[r2SCAN] Sr2YPd4Sb3 (No. 115), Mössbauer signal from 121Sb nuclei: average Mössbauer isomer shift (IS) referenced to InSb = 1.55 mm/s
[r2SCAN+rVV10] C20H24CdCl2N4O10 (No. 2): mean net atomic charge of N from Bader analysis = -1.31 e, mean net atomic charge of H from Bader analysis = 0.09 e, mean net atomic charge of Cd from Bader analysis = 1.36 e, mean net atomic charge of C from Bader analysis = 0.30 e, mean net atomic charge of O from Bader analysis = -1.08 e, mean net atomic charge of Cl from Bader analysis = 3.29 e
[r2SCAN+U] NiCoRhO4 (No. 91): mean net atomic charge of Ni from Bader analysis = 1.35 e, mean net atomic charge of Co from Bader analysis = 1.42 e, mean net atomic charge of Rh from Bader analysis = 1.55 e, mean net atomic charge of O from Bader analysis = -1.08 e
[r2SCAN] HfGe (No. 63): hafnium electric field gradient (Vzz) = -3.76 ×10²¹ V/m², hafnium electric field gradient (EFG) asymmetry parameter = 0.17, absolute value of the nuclear quadrupole coupling constant of hafnium = 306 MHz, frequency of the uppermost Hf NQR line = 65.5 MHz, germanium electric field gradient (Vzz) = -6.47 ×10²¹ V/m², germanium electric field gradient (EFG) asymmetry parameter = 0.57
[r2SCAN] RhPt2Cu8 (No. 12): mean atomic volume = 12.5 Å^3/atom
[r2SCAN+rVV10] Np3Te4 (No. 220): mean net atomic charge of Np from Bader analysis = 1.53 e, mean net atomic charge of Te from Bader analysis = -1.15 e
[r2SCAN] Sr2PdGa5 (Cmcm): reflectance trough wavelength = 390 nm, reflectivity at the dip = 53 %
[r2SCAN] TaNb2B2 (No. 127): absolute value of the nuclear quadrupole coupling constant of niobium = 11.1 MHz, frequency of the uppermost Nb NQR line = 1.76 MHz, boron electric field gradient (Vzz) = -0.13 ×10²¹ V/m², boron electric field gradient (EFG) asymmetry parameter = 0.06, absolute value of the nuclear quadrupole coupling constant of boron = 0.126 MHz, frequency of the uppermost B NQR line = 0.063 MHz
[r2SCAN+U] Ra2MnZrO6 (No. 225): formation energy per atom = -2.97 eV/atom
[r2SCAN] CmIr2 (No. 227): ε2^inter(3 eV) = 14, ε2^inter(5 eV) = 9.2
[r2SCAN] Ce (No. 63): Ce 5d contribution to N(EF) in states per eV per Ce atom = 0.51, Ce 4f contribution to N(EF) in states per eV per Ce atom = 1.45
[r2SCAN+U] Ra2NiWO6 (No. 225): net spin moment = 0.00 μB/atom
[r2SCAN] Rb3BiO3 (No. 198): energy above hull (E_hull) = 0.0 meV atom⁻¹, crystal binding energy relative to isolated atoms = 3.34 eV/atom, ρ = 5.03 g cm⁻³, E_form (SOC) = -1.430 eV/atom
[r2SCAN] LaSc2Pt2 (I4/mmm): average QTAIM atomic volume of La = 24.4 Å3, average QTAIM atomic volume of Sc = 11.8 Å3, average QTAIM atomic volume of Pt = 33.2 Å3
[HSE06] AgCo2F12 (No. 2): largest unsigned sphere-projected magnetic moment among cobalt sites = 3.25 Bohr magnetons, largest unsigned sphere-projected magnetic moment among fluorine sites = 0.40 Bohr magnetons, largest unsigned sphere-projected magnetic moment among silver sites = 0.37 Bohr magnetons
[r2SCAN] MgWRu2 (No. 225): elastic modulus c11 = 431 GPa, elastic modulus c12 = 153 GPa, elastic modulus c44 = 120 GPa